We ran r²SCAN+rVV10 on orthorhombic CsTl5Bi2 (space group Immm) and found that its Bader partial charge averaged over Cs sites is 0.71 e, its Bader partial charge averaged over Tl sites is 0.03 e and its Bader partial charge averaged over Bi sites is -0.43 e. When La2MnAgAs2O2 (space group P-4m2) is calculated with r²SCAN, the μ0M is 0.30 T and the spin polarization at the Fermi level is 100 %. We ran r²SCAN on La3IrPt2Zn3 (space group P-62m) and found that its minimum iridium–zinc bond distance d_min is 2.64 Å, its minimum platinum–zinc bond distance d_min is 2.95 Å and its minimum lanthanum–iridium bond distance d_min is 3.02 Å. We ran r²SCAN on triclinic La4Ru2In (space group P1) and found that its Bader volume averaged over La sites is 26.9 Å^3, its Bader volume averaged over Ru sites is 30.3 Å^3 and its Bader volume averaged over In sites is 36.4 Å^3.